LaPdGe2 (space group Cmcm)
functional: r2SCAN
calculated band gap: 0.00 eV

ScBeAsSe (space group P3m1)
functional: r2SCAN
net moment: 0.00 μB per atom

LiYSe2 (space group P3m1)
functional: r2SCAN+rVV10
bulk modulus: 42 GPa

MgNi6ZnN2 (space group Fm-3m)
functional: r2SCAN
net moment: 0.00 μB per atom